Formula & System & Theory & Remark & Result \\
\hline
In-Ga-Zn oxide (amorphous, 2:3:1 metal atomic ratio) & Ga atom (bonded to 5 O; 3.91 Å from the defect) at an O vacancy with one H 2.0 Å away (charge -1; as H on metal; the missing O was bonded to 1 In and 2 Ga; the metals nearest to the vacant site are In at 1.5 Å, Ga at 2.0 Å, Ga at 2.6 Å, Zn at 3.3 Å and Ga at 3.4 Å) & LAK on r²SCAN geometries & such values missed their lab check; a learned potential made the glass; it may ionize in a larger cell; metals trap two of the electrons, and in HSE06 such forms are almost never as stable as charge +1 & C_Q(⁷¹Ga) 17.3 MHz \\
a-GaZnO (Ga:Zn = 5:1) & Ga atom (neighbours O at 1.83, 1.87, 1.97, 1.99 and 2.03 Å; nearest metal Ga at 2.92 Å; 2.38 Å from the defect) at interstitial H (charge +1; as a hydroxyl; nearest metals Ga at 2.3 Å, Ga at 2.4 Å, Ga at 2.5 Å, Ga at 2.6 Å and Ga at 3.4 Å) & LAK on r²SCAN geometries & such values missed their lab check; a learned potential made the glass; includes a lasting rearrangement of the glass & C_Q(⁷¹Ga) -19.6 MHz; asymmetry η$_Q$ of the quadrupole coupling tensor 0.73 \\
In-Ga-Zn oxide (amorphous, 10:1:1 metal atomic ratio) & Ga atom (neighbours O at 1.83, 1.85 and 1.87 Å; H at 1.64 Å; nearest metal Ga at 2.98 Å; 1.64 Å from the defect) at an O vacancy holding two H (charge +2; as one H on metal and a hydroxyl; the missing O was bonded to 2 Ga and 1 Zn; nearest metals Ga at 1.8 Å, Zn at 1.9 Å, Ga at 2.8 Å, Ga at 3.2 Å and In at 3.5 Å) & LAK on r²SCAN geometries & such values missed their lab check; a learned potential made the glass & C_Q(⁷¹Ga) -8.0 MHz; asymmetry η$_Q$ of the quadrupole coupling tensor 0.53 \\
a-InGaO (In:Ga = 2:1) & Ga atom (neighbours O at 1.80, 1.88 and 1.91 Å; H at 1.74 Å; nearest metal In at 3.21 Å; 1.74 Å from the defect) at an O vacancy holding two H (charge +2; as one H on metal and a hydroxyl; the missing O was bonded to 2 In and 1 Ga; nearest metals Ga at 1.9 Å, In at 2.2 Å, In at 2.2 Å, In at 3.4 Å and In at 3.7 Å) & HSE06 on r²SCAN geometries & such values missed their lab check; a learned potential made the glass & C_Q(⁷¹Ga) -23.8 MHz; asymmetry η$_Q$ of the quadrupole coupling tensor 0.73 \\